First-principles data

| Crystal | Symmetry | Theory | Shortest bond length from Te to its first coordination sphere [angstrom] | Maximum distance from Te to its first-shell neighbors [angstrom] |
|---|---|---|---|---|
| CdZn2SeTe2 | P2 | HSE06 | 2.664 | 2.845 |